DFT results

Within RPBE on rescaled rev-vdW-DF2 geometries, one magnesium atom substituting for silicon in the uppermost plane of the silicon-terminated (112) face of tetragonal WSi2 (remark: the same calculation in rev-vdW-DF2 missed its lab check on pure metals) is found to have a substitution energy of Mg for Si relative to bulk Mg and bulk Si of -0.32 eV and a solute segregation energy (zero at the corresponding site 4.4 Å deep, negative where this site is more stable) of -1.84 eV.
SiH3(NiPr2) adsorbate on hydroxylated hexagonal wurtzite ZnO(10-10) with surface densities of 3.0 nm⁻² terminal OH, 3.0 nm⁻² bridging OH and 3.0 nm⁻² H2O (molecular adsorbate, areal density 0.75 nm⁻²) was studied in rev-vdW-DF2//r²SCAN+rVV10 (remark: not checked against measurements; at best metastable, as a reacted form is lower in r2SCAN+rVV10), where its adsorption energy (negative if bound) equals -0.56 eV.
Within binary-encounter-Bethe (BEB) theory on Hartree-Fock orbitals with an ωB97M-V threshold, gaseous MoCl4Br (name: bromotetrachloromolybdenum) (remark: not checked against measurements; its ionization threshold is unsure; Hartree-Fock's electronic state may differ from DFT's) is found to have a ⟨σ_ion v⟩ for Maxwellian electrons at kT_e = 2 eV of 3.2e-16 m³/s, a ⟨σ_ion v⟩ for Maxwellian electrons at kT_e = 3 eV of 3.1e-15 m³/s, a ⟨σ_ion v⟩ for Maxwellian electrons at kT_e = 5 eV of 2.3e-14 m³/s and a ⟨σ_ion v⟩ for Maxwellian electrons at kT_e = 10 eV of 1.3e-13 m³/s.
Within r²SCAN ΔSCF on r²SCAN+rVV10 geometries, a surface O atom (bonded to Si, and to Hf of the adsorbate; 0.1 Å above the adsorbate-free surface's top heavy atom) beside the adsorbed product of the step O-Hf(MeCp)2(OMe)* + H2O → O-Hf(MeCp)(OH)(OMe)* + MeCpH (earlier: Hf(MeCp)2Me(OMe) binds at O-H and loses Me as CH4) on α-cristobalite SiO2(101) with 4.9 single silanols per nm² (coverage 0.61 per nm²) (remark: its lab check passed, but had no case like this; the product may have lower forms) is found to have a binding energy E_b of the oxygen 1s level with respect to the vacuum level of the surface without adsorbates (calibrated to one measured line) of 536.82 eV, an O 1s chemical shift referenced to the substrate's own O 1s line of -1.15 eV, an initial-state term of ΔE_B(O 1s) relative to the substrate line of -0.56 eV and an O 1s XPS shift due to final-state effects, measured from the substrate's own peak of -0.59 eV.
Within HSE06 on r²SCAN geometries, an additional Al atom in F-doped silica glass (SiOF) with 7% F (q = +1 e, averaged over the simulation cells) (remark: not checked against measurements; the glass is a bond-switching model) is found to have an activation barrier for moving 10 Å from the ground-state site of 2.57 eV.
Within r²SCAN+rVV10, a surface Ga atom (bonded to 3 O, and to N of the adsorbate; 0.1 Å above the adsorbate-free surface's top heavy atom) beside the adsorbed product of the step SiMe3(NMe2) → SiMe3* + NMe2* on clean β-Ga2O3(010) surface (coverage = 0.73/nm2) (remark: the surface is metastable, as it has a lower form; the product may have lower forms) is found to have a Ga-O bond length (min) of 1.82 Å, a largest bonded Ga–O distance of 1.93 Å and a length of the Ga-N bond to the adsorbed species of 2.01 Å.
Within r2SCAN, Fe_i migration in 3C-SiC (path: the lowest for long-range travel, charge 0) (remark: not checked against measurements) is found to have an activation energy for migration under hydrostatic strain, volume change -1.5% of 2.932 eV, an activation energy for migration under hydrostatic strain, volume change +1.5% of 2.705 eV, a migration energy at -2% biaxial strain in the (001) plane for the most favorable orientation of 2.905 eV, a migration energy at +2% biaxial strain in the (001) plane for the most favorable orientation of 2.512 eV, an activation energy for migration in the most favorable orientation, uniaxially stressed along [110] to -1% strain of 2.783 eV and an activation energy for migration in the most favorable orientation, uniaxially stressed along [110] to +1% strain of 2.634 eV.
polar orthorhombic (Pca21) Hf0.5Zr0.5O2 with Ge on 6.25% of the cation sites ((111) thin film, in-plane biaxial strain -1%, one Hf15Zr15Ge2O64 quasirandom supercell, homogeneous ferroelectric switching with the path passing through the tetragonal polymorph) was studied in r²SCAN+rVV10 (remark: the tetragonal structure is distorted), where its mean anion–cation relative displacement equals 0.499 Å and its mean effective charge of an anion over its switching displacement equals -1.94 e.
Within r²SCAN+rVV10, Hf0.5Zr0.5O2 in the polar orthorhombic Pca2_1 structure doped with Si at 3.12% of cation sites and containing uncompensated O vacancies at 3.12% of O sites (cell and ions relaxed to zero stress, single Zr16Hf15SiO62 SQS cell, single-domain state, 1 along the long axis, 3 along P measured from the fluorite phase) (remark: not checked against measurements) is found to have a piezoelectric tensor component d33 of -1.7 pm/V, a piezoelectric tensor component d31 of -2.6 pm/V, a piezoelectric tensor component d32 of -3.3 pm/V, a piezoelectric tensor component d15 of -2.2 pm/V, a piezoelectric tensor component d24 of 7.0 pm/V and a d33,f (clamped film, along c) of -3.46 pm/V.
Within r²SCAN+rVV10//rev-vdW-DF2, SiI3* → SiI2* + I* on the Si/Ti-terminated C54-TiSi2(131) surface (lattice parameters a < b < c) (remark: not checked against measurements) is found to have a reaction energy E_rxn, non-interacting separate adsorbates of -0.46 eV.
An In atom (bonded to 6 O; 3.63 Å from the defect) at an O vacancy (charge 0; the missing O was bonded to 3 In; nearest metals In at 1.8 Å, In at 2.0 Å, In at 2.0 Å, Ga at 3.2 Å and In at 3.6 Å) in amorphous In-Ga oxide (In:Ga = 1:1) was studied in r2SCAN (remark: not checked against measurements; a learned potential made the glass; with the core hole its sign may differ), where its initial-state ΔBE(In 1s) vs. the In mean in the defect-free film equals -0.31 eV and its change in the atom's initial-state In 1s binding energy on introducing the defect equals 0.05 eV.
Within ωB97M-V//r²SCAN+rVV10, the reaction Mg* + 2 Cl* + Hacac(g) → Mg vacancy + MgCl(acac)(g) + HCl(g) at a top Mg atom (originally bonded to 5 Cl) on MgCl2(10-14) (simulation cell with a 1.56 nm² cross-section parallel to the surface) (remark: r2SCAN+rVV10 missed its lab check on which materials etch) is found to have a ΔE_overall per atom removed of 2.68 eV.
(CH3)3CNH2/W(110) was studied in rev-vdW-DF2 (remark: this method missed its lab check on binding energies), where its adsorption Gibbs free energy ΔG_ads(T, p) at T = 200 °C and p = 10 Pa, harmonic approximation equals -0.12 eV, its adsorption Gibbs free energy ΔG_ads(T, p) at T = 300 °C and p = 10 Pa, harmonic approximation equals 0.14 eV and its adsorption Gibbs free energy ΔG_ads(T, p) at T = 400 °C and p = 10 Pa, harmonic approximation equals 0.40 eV.
H at an interstitial site neighboring an O atom occupying a P lattice site in InP (lowest-energy structure taken separately for each charge) was studied in DD-r²SCAN, where its relaxation volume of the defect with charge +2, electron chemical potential at the VBM equals 11.5 Å^3, its defect relaxation volume in charge state +2 at E_F = E_CBM equals 39.6 Å^3, its lowest (most negative or least positive) strain derivative of the formation energy among defect orientations, (001) biaxial tension, charge state +2, Fermi level at the valence band maximum equals -64 meV/%, its maximum dE_f/dε over defect orientations for biaxial tensile strain in the (001) plane, q = +2, E_F at the VBM equals -12 meV/%, its lowest slope of formation energy vs. tensile strain among defect orientations, uniaxial stress along [110], charge +2, Fermi level at the valence band maximum equals -36 meV/% and its maximum strain derivative of the defect formation energy over orientations, uniaxial tension along [110], charge state +2, Fermi level at the VBM equals 17 meV/%.
Within rev-vdW-DF2, CH2CCHC(CH2)OH adsorbed on Sc/Si-terminated ScSi(010) (axes c < a < b) is found to have a ΔZPE_ads of -0.03 eV, an adsorbate net charge from Bader charge analysis of -1.36 e, a ΔΦ (after minus before adsorption) at one adsorbate per 1.16 nm² of 0.42 eV and a highest unscaled harmonic adsorbate frequency ω_max of 3326 cm^-1.
the gas-phase reaction SiMe3(acac) → SiMe3 + acac (acac: acetylacetonato) was studied in CCSD(T)//PBE0-D3(BJ) (remark: not checked against measurements), where its bond-breaking enthalpy at 298 K equals 409.9 kJ mol⁻¹.